Calculated properties

HSE06 predicts that a (10-10)-oriented surface of cesium copper antimonide (Cs5CuSb2) [R-3m, #166] (9.2 Å thick) (remark: doubtful: the k-mesh, or the interpolation on it, may be too coarse) has an electron affinity of 1.42 eV.
HSE06 predicts that ordered Ga0.5Al0.5As0.5Sb0.5 (010) [Pmc21, #26] (14.4 Å thick) has an electron affinity of 4.06 eV.
r2SCAN gives the (001) surface of Ba2VO4 [I4/mmm] (19.9 Å film) an electron affinity of 0.87 eV.
HISS gives Bi2O2S (001) [Pnnm, #58] (7.6 Å thick) an electron affinity of 2.91 eV.
PBEsol+D3(BJ) gives a 2D slab of tetragonal BiOBr [P4/nmm, #129] (N = 3 layers) an electron affinity of 4.93 eV.
MVS gives α-SrUO4 (11-20) (3.9 Å thick) an electron affinity of 2.77 eV.
HSE12s gives a N-for-O substitution (N_O) (1-fold site) in a sheet of zirconium tungsten oxide (ZrW2O8) (site fraction 1/24) (remark: doubtful: the cell isn't fully relaxed) an electron affinity of 6.53 eV.
r2SCAN predicts that Cs2NbSeCl5 (100) [I4mm, #107] (7.3 Å thick) has an electron affinity of 4.41 eV.